First-principles data

r2SCAN meta-GGA gives hexagonal La3RuPb in No. 194 an atomic volume of 30 Å³/atom.

r²SCAN+rVV10 predicts that BaSn2Sb2 in P63/mmc has a formation energy of -0.5 eV/atom.

r2SCAN meta-GGA predicts that CuAlN in I-42d has a net spin moment of 0.0 Bohr magnetons per atom.

r2SCAN meta-GGA predicts that monoclinic platinum(III) oxide (Pt2O3) in No. 10 has a net spin moment of 0.0 Bohr magnetons per atom.

r2SCAN meta-GGA gives GaO in P63/mmc a theoretical density of 5.47 g/cm³ and a cohesive energy (E_coh) of 4.45 eV/atom.

r2SCAN meta-GGA predicts that trigonal Cr2Cd2C in No. 164 has a formation energy of 0.0 eV/atom.

r2SCAN meta-GGA gives monoclinic V3SnSb2 in No. 11 a modulus of rigidity (G) of 42 GPa and a Young's modulus of 109 GPa.

r²SCAN+U predicts that Na10Cu6MgO12 in Cm has a formation energy of -1.3 eV/atom.

r²SCAN+rVV10 gives trigonal Zr6CO8Se2 in No. 164 a modulus of rigidity (G) of 51 GPa and a Young's modulus of 130 GPa.

r2SCAN meta-GGA gives orthorhombic Ca4SiO2 in No. 38 (remark: the magnetic order is undecided) a net spin moment of 0.0 Bohr magnetons per atom.

r2SCAN meta-GGA predicts that triclinic TaSiO4 in No. 1 has a theoretical density of 5.44 g/cm³, a decomposition energy (negative if stable) of 63 meV per atom and a cohesive energy (E_coh) of 6.91 eV/atom.

r²SCAN+U predicts that rhombohedral CuScO3 in No. 161 has an atomic volume of 10 Å³/atom.

r²SCAN+U gives trigonal NiScSbO5 in No. 158 an atomic volume of 11 Å³/atom.

HSE06 hybrid DFT predicts that NaCu(SO4)F in C2/c has a computed smallest direct gap of 4.38 eV.

r²SCAN+U predicts that monoclinic Ba2Mn2Fe7GaO16 in No. 3 has a net spin moment of 0.0 Bohr magnetons per atom.

r²SCAN+rVV10 predicts that monoclinic MgSn5N4 in No. 10 has an atomic volume of 16 Å³/atom.